Simulation summary

r²SCAN+rVV10 run on one adsorbed Ir atom at an A-type step (square microfacet) of Ir(111) with an alternating Ir–Cu step edge (remark: the added element's arrangement is assumed) finished: distance to the nearest Ir atom (at the step's foot) = 2.51 Å, Bader charge (at the step's foot) = -0.12 e, magnitude of its Hirshfeld spin moment (at the step's foot) = 0.48 μB